[transition-state theory on r2SCAN+rVV10] a-SiO2 (4.1 OH/nm²), reaction O-H* + HfCp2Me2 → O-Hf(C5H5)2Me* + CH4 (HfCp2Me2 = bis(cyclopentadienyl)dimethylhafnium) at a full inhibitor layer of butylphosphonic acid (bound by BuPO3H2 + OH* → PC4H10O3* + H2O; 3.4 per nm²), 1.45 nm² surface unit cell, gas-phase pressure of 10 Pa (remark: not checked against measurements; from a constrained structure, not a true saddle; one patch of a glass that a learned potential made; the final products' energy is unknown; the slab has a lower form; with estimated vibrations): log10 of the site-normalised net rate (s⁻¹) at 150 °C, parallel reactions not considered = -34.6, log10 of the site-normalised net rate (s⁻¹) at 250 °C, parallel reactions not considered = -28.3, log10 of the site-normalised net rate (s⁻¹) at 350 °C, parallel reactions not considered = -24.1
[transition-state theory on rev-vdW-DF2//r2SCAN+rVV10] Cu(111) (clean surface), reaction [C6H13S]* + Hf(NMe2)4 → NMe2* + [C6H13S]Hf(NMe2)3 (Hf(NMe2)4 = tetrakis(dimethylamido)hafnium) at a full inhibitor layer of hexanethiol (bound by HexSH → C6H13S* + ½ H2; 6.1 per nm²), 1.48 nm² surface unit cell, gas-phase pressure of 10 Pa (remark: not checked against measurements; a surface atom is drawn up, over an unknown barrier; an inhibitor lifts off the surface, over an unknown barrier; from a constrained structure, not a true saddle; the final products' energy is unknown; with estimated vibrations): log10 of the site-normalised net rate (s⁻¹) at 150 °C, parallel reactions not considered = -41.9, log10 of the site-normalised net rate (s⁻¹) at 250 °C, parallel reactions not considered = -34.9, log10 of the site-normalised net rate (s⁻¹) at 350 °C, parallel reactions not considered = -30.1
[r2SCAN+rVV10] Zn_4 cluster on the clean α-Al2O3(0001) surface, most stable 3D or vertical isomer: smallest Zn-Zn separation within the cluster = 2.41 Å, d_min to surface O = 2.05 Å, Σq_Bader over the cluster atoms = 0.17 e, sum of the Hirshfeld spin moments of the cluster atoms = 0.0 Bohr magnetons, binding energy of the cluster to the surface, relative to the free cluster in the same frozen geometry (positive if bound) = 2.74 eV
[rev-vdW-DF2] decomposition of chemisorbed or physisorbed CHNH to surface-bound CNH and H on Hf/N-terminated HfN(100) (remark: this method missed its lab check; the program warned about an electronic state): ETS − EIS, with the adsorbed reactant as initial state = 1.18 eV
[r2SCAN meta-GGA] a-In–Ga–Zn–O with cation ratio In:Ga:Zn = 2:1:1, O atom (bonded to 2 In and 1 Zn; 2.89 Å from the defect) at an O vacancy holding one H (charge -1; as H on metal; the missing O was bonded to 2 Ga and 1 Zn; nearest metals Ga at 1.7 Å, Ga at 1.9 Å, Zn at 2.4 Å, Ga at 2.6 Å and Ga at 3.7 Å) (remark: such values missed their lab check; a learned potential made the glass; the structure isn't a minimum in HSE06; metals trap two of the electrons, and in HSE06 such forms are almost never as stable as charge +1): C_Q(¹⁷O) = 4.89 MHz, asymmetry parameter η of the electric field gradient tensor = 0.43
[DFT (PBEsol)] t-phase ZrO2 (space group P42/nmc) with 6.25 cation% Si, in-plane lattice fixed to the polar phase's (001) plane at -3% biaxial strain, most stable orientation of this phase, one Zr30Si2O64 special quasirandom structure (remark: the same calculation in r2SCAN+rVV10 missed its lab check; the tetragonal cell is distorted, and is tetragonal only on average): total energy difference with respect to the Pca2_1 ferroelectric film = -62.5 meV per formula unit
[LAK + Landauer transport] the bcc W(110) / 4 atomic planes of bcc Ta(110) / bcc W(110) junction, listed from the bottom up, strained by up to 2.7%, close-packed rows parallel (remark: the same calculation in r2SCAN missed its lab check on sharp joins of pure metals; an idealized interface): specific resistance (resistance × area) = 1.47 fΩ m², average probability of electron reflection = 50.0 %, specific Landauer conductance (per unit area) = 0.3396 ×10¹⁵ S/m²
[HSE06 on r2SCAN geometries] rhombohedral InGaZnO4 (R3m) with Ge substituting for 11.1% of the In (1.4×10²¹ dopants per cm³), crystal with separate Ga and Zn layers, neutral dopants in a periodic supercell, undoped r2SCAN lattice parameters, without SOC (remark: this method missed its lab check): theoretical electron-induced band gap change in the pristine host (jellium model, equal carrier density) = -0.130 eV, optical bandgap increase of the undoped host with as many excess electrons in a homogeneous neutralizing background = 1.257 eV, optical mass of the pristine host at the same free-electron density with compensating jellium = 0.443 m_e, intraband plasma frequency of the pure host at equal electron doping with a homogeneous neutralizing background = 2.06 eV
[PBE0-D3(BJ)//ωB97X-D3(BJ)] gas-phase EI fragmentation InCl2(NC4H8) + e⁻ → [InCl(NC4H8)]⁺ (ion–neutral complex) + Cl + 2e⁻, ligand: pyrrolidino (remark: not checked against measurements): thermodynamic energy threshold E_thr at 0 K = 8.52 eV
[optB88-vdW//rev-vdW-DF2] adsorbed-state dissociation Cu(CH3C(CH2)CH3)* → Cu* + CH3C(CH2)CH3* on θ-CuAl2(001) terminated by Al (remark: the same calculation in rev-vdW-DF2 missed its lab check; the saddle has no imaginary mode on a rigid slab; the saddle is mainly another motion than the bond's breaking): ETS − EIS, with the adsorbed reactant as initial state = 0.79 eV
[r2SCAN with spin–orbit coupling] LiRhAl2 (Fm-3m), r2SCAN structure: ρ₀λ figure of merit in the constant-mean-free-path approximation = 8.42 ×10⁻¹⁶ Ω m²
[r2SCAN+rVV10] hydrogenated amorphous silicon-carbon alloy (a-SiC:H) with 42 at.% H (model composition Si40C44H60), reaction Si-Si + HCl → Si-Cl + H-Si of one molecule with one Si-Si bond, one 2.4 Å bond screened for low saddle-point energy, nearest neighbours 3 C plus 1 Si for the attacked Si and 3 C plus 1 Si for the leaving Si, whose remaining bonds lie 96°, 101° and 118° from this one (remark: the glass is a bond-switching model; other bonds change too): ΔZPE of reaction (vs. free molecule + bare glass) = 0.09 eV
[rev-vdW-DF2//r2SCAN+rVV10] clean rutile TiO2(110) surface, etch step *Ti + *OH + HBr(g) → *Ti-Br + H2O(g) (HBr turning OH into H2O; once the site has reacted with 1 HBr), in-plane supercell area: 1.15 nm2 (remark: not checked against measurements; sensitive to the slab's thickness): overall reaction energy, separated reactants to separated products = 0.59 eV, overall reaction energy at the most favorable site found, separated reactants to separated products = 0.32 eV, reaction energy from the separated reactants to the adsorbed products, before desorption = -1.08 eV
[r2SCAN meta-GGA] baddeleyite (zirconium dioxide), N on the O site (N_O), charge state +4, 3-fold coordinated O site, C1 symmetry: average distance between the defect N atom and 2 neighboring O atoms = 1.362 Å, net μ_spin = 1 Bohr magnetons
[r2SCAN meta-GGA] PtAl (P213), freestanding 1.03-nm-thick (110)-oriented thin film, 18 atomic layers, Al termination on both faces, as-cut d12 = 0.65 Å to the mixed Al/Pt subsurface layer: geometry-optimised interlayer separation (layers 1 and 2 from the top) = 0.541 Å, geometry-optimised interlayer separation (layers 2 and 3 from the top) = 0.587 Å, geometry-optimised interlayer separation (layers 3 and 4 from the top) = 0.291 Å
[PBE0-D3(BJ)] gas-phase reaction Al(N(CH3)2)(CH3)2 → Al(N(CH3)2)(CH3) + CH3 (remark: not checked against measurements): enthalpy of reaction at 298 K = 335.3 kJ/mol, ΔS at 298 K and 1 bar = 155 J/(mol K)
[RPBE//PBE0-D3(BJ)] gas-phase reaction Al(CH3)Br2 → AlBr + CH3Br (remark: not checked against measurements): enthalpy of reaction at 298 K = 248.7 kJ/mol
[PBE0-D3(BJ)//ωB97X-D3(BJ)] gaseous AlMe2(NEtMe), name: (ethylmethylamido)dimethylaluminium (remark: not checked against measurements; the ion is at best metastable): EA_ad = -0.11 eV, negative-ion vertical detachment energy = 0.52 eV
[r2SCAN+rVV10] polar orthorhombic (Pca21) HfO2 with Ca on 3.12% of the cation sites and compensating vacancies on 1.56% of the O sites, (001) film at -3% biaxial strain, one quasi-random Hf31CaO63 cell, uniform polarization reversal with the polar and spacer layers swapping roles: saddle-point volume per cation site = 31.90 Å³, theoretical energy gap (at the transition state) = 4.4 eV
[r2SCAN meta-GGA] titanium monocarbide (Fm-3m), B hopping between interstitial positions, B in 2-fold C coordination at the rate-determining saddle point for three-dimensional diffusion (remark: rough, from a coarse k-mesh): V_rel = 9.6 Å³
[transition-state theory on rev-vdW-DF2//r2SCAN+rVV10] bare TiN(100), reaction Mo(MeCp)(CO)2(NO) → O* + C8H7MoNO2* (Mo(MeCp)(CO)2(NO) = dicarbonyl(methylcyclopentadienyl)(nitrosyl)molybdenum) at a full inhibitor layer of bis(dimethylamino)dimethylsilane (bound by SiMe2(NMe2)2 → SiC4H12N* + C2H6N*; 1.1 per nm²), less one molecule per cell,, 1.78 nm² cell, gas at 10 Pa (remark: not checked against measurements; an unconfirmed saddle; its electronic state is in doubt; with estimated vibrations): log10 of the site-normalised net rate (s⁻¹) at 150 °C, parallel reactions not considered = 3.8, log10 of the site-normalised net rate (s⁻¹) at 250 °C, parallel reactions not considered = 3.3, log10 of the site-normalised net rate (s⁻¹) at 350 °C, parallel reactions not considered = 2.8
[B2GP-PLYP-D3(BJ)//ωB97X-D3(BJ)] gaseous MnCp(NH2), name: amido(cyclopentadienyl)manganese (remark: not checked against measurements; spin-contaminated): vertical ionization potential = 7.54 eV, adiabatic ionization energy = 7.40 eV, EA_ad = 0.04 eV, negative-ion vertical detachment energy = 0.25 eV
[DFT-LDA] zb-GaN:Zn,Mo with Zn on 6.25% and Mo on 2.08% of cation sites, stress-free, Ga44Zn3MoN48 SQS supercell, one configuration (remark: not checked against measurements): a-axis lattice constant = 4.467 Å
[rev-vdW-DF2//r2SCAN+rVV10] α-AlF3(01-12) at the pentacoordinated surface site, reaction AlBr2* + F* + HBr(g) → AlBr3* + HF(g) at a top Al atom (originally bonded to 5 F), in-plane supercell area: 1.92 nm2 (remark: not checked against measurements; a state may be metastable): reaction energy of the ligand uptake step = 1.55 eV
[HSE06 hybrid DFT] baddeleyite-type hafnia, vacancy-F pair (V_O–F_O), O sites: CN = 4 to Hf, d_avg = 2.20 Å, and CN = 3 to Hf, d_avg = 2.08 Å, M = 0 μB (q = +1), 1 μB (q = 0): ΔQ (+1/0) = 2.42 amu^½ Å, largest single-atom relaxation between charge states +1 and 0 = 0.12 Å
[r2SCAN+rVV10] short-circuited WN/wz-Al0.67Sc0.33N/WN heterostructure (W-terminated electrodes, all layers (0001)-oriented), 8 cation planes thick, ordered alloy with zigzag chains of the rarer cation, NiAs-type WN strained to fit the film, abrupt single-domain model, planes counted from the interface that the polarization points away from (remark: not checked against measurements): mean net Bader charge on the cations of cation layer 7 = 2.23 e, mean net Bader charge on the cations of cation layer 8 = 2.09 e
[PBEsol (partly with r2SCAN force constants) + T-matrix and Boltzmann transport] 3C-silicon carbide (F-43m), Er on the Si site (Er_Si), q = -1, n_def = 1 × 10²⁰ cm⁻³, no scattering by free carriers (remark: the same calculation in r2SCAN missed its lab check on dopants that give free carriers; the defect's scattering is probably a little low; from a small supercell, whose images affect the defect strongly): κ_lat(200 K) = 188 W/mK, κ_lat(400 K) = 132 W/mK, κ_lat(600 K) = 101 W/mK
[LAK on r2SCAN geometries] amorphous gallium zinc oxide with an atomic Ga:Zn ratio of 1:5, O atom (neighbours Ga at 1.84 Å (which has 3 O), Ga at 1.93 Å (5 O), Zn at 2.10 Å (4 O), Zn at 2.17 Å (4 O); 2.33 Å from the defect) at an O vacancy (charge +1; the missing O was bonded to 1 Ga and 3 Zn; nearest metals Ga at 1.7 Å, Zn at 1.9 Å, Zn at 2.5 Å, Zn at 2.7 Å and Ga at 3.2 Å) (remark: a learned potential made the glass; this form is never the stable one in HSE06): s-orbital spin population in the atom's PAW sphere = 0.007 electrons, l = 1 projected spin population in the atom's PAW augmentation sphere = 0.069 electrons
[harmonic transition-state theory on RPBE//rev-vdW-DF2] splitting of CH3CH* into CH3* and CH* on the tetragonal MoSi2(112) surface with silicon as the outermost layer (remark: the surface itself rearranges): log₁₀(k_−1/s⁻¹), reverse step, per site with θ = 1 for each reacting adsorbate, T = 300 °C = -10.1
[rev-vdW-DF2//r2SCAN+rVV10] a-InGaZnO4 with 6.9 OH/nm², reaction O-SnBr3* + H2O → O-SnBr2(OH)* + HBr (co-reactant's ligand exchange; following O-H* + SnBr4 → O-SnBr3* + HBr; the grafted Sn is bonded to two O of the surface), 1.16 nm² simulation cell (remark: not checked against measurements; one patch of a glass that a learned potential made): adsorption energy before reaction (negative if bound) = -0.87 eV, reaction energy ΔE, separated reactants → separated products = 1.08 eV, reaction energy from separated reactants to separated products, best site found = 0.30 eV, reaction energy from separated reactants to adsorbed products, before desorption = 0.75 eV, energy cost of desorbing the gaseous product from the surface = 0.33 eV
[r2SCAN with semicore states] a-In–Ga–Zn–O with cation ratio In:Ga:Zn = 1:3:2, Ga atom (bonded to 5 O at 1.84 to 1.99 Å), undefected host, quenched structure no. 3 (remark: such values missed their lab check; a learned potential made the glass; the sign means little, as η is near 1): NQCC C_Q for Ga-71 = -7.5 MHz
[ωB97M-V//ωB97X-D3(BJ)] gaseous RuCp2, name: bis(cyclopentadienyl)ruthenium (remark: not checked against measurements): adiabatic ionization energy = 7.14 eV